crystal  symmetry  functional  net magnetization [Bohr magnetons per atom]
Sc6Fe16Si7  I4/mmm  r2SCAN  0.00
Mg2 Pd1 Pt1  Fm$\bar{3}$m  r2SCAN  0.00